Calculated properties

r²SCAN predicts that orthorhombic ordered In0.75Ga0.25P [#38] has a shear modulus (VRH average) of 38.13 GPa, a modulus of elasticity (Hill average) of 97.15 GPa, a νH of 0.274, an empirical Vickers hardness estimate of 5.757 GPa, a longitudinal sound velocity vl (polycrystalline) of 5.167 km s⁻¹ and an aggregate shear-wave velocity VS of 2.883 km s⁻¹.

PET-OMat-S (machine-learned potential) predicts that monoclinic PdNi3Si4 [#11] has a shear modulus (VRH average) of 57.03 GPa, a modulus of elasticity (Hill average) of 152.6 GPa, a νH of 0.338, a longitudinal sound velocity vl (polycrystalline) of 6.049 km s⁻¹, an aggregate shear-wave velocity VS of 2.991 km s⁻¹ and an elastic-constant Debye temperature TD of 426.7 K.